First-principles data

1. tetragonal ZnSnAs2 (space group P-4m2, #115), negative charge carriers (e⁻): HSE06 with spin–orbit coupling peak relaxation-time-normalized power factor at room temperature 3.4 ×10¹⁰ W/(m K² s), peak relaxation-time-normalized power factor at 600 K 11 ×10¹⁰ W/(m K² s), peak relaxation-time-normalized power factor at 900 K 22 ×10¹⁰ W/(m K² s)
2. scheelite SrWO4 (space group I41/a), electrons: HSE06 with spin–orbit coupling peak relaxation-time-normalized power factor at room temperature 9.5 ×10¹⁰ W/(m K² s), peak relaxation-time-normalized power factor at 600 K 19 ×10¹⁰ W/(m K² s), peak relaxation-time-normalized power factor at 900 K 21 ×10¹⁰ W/(m K² s)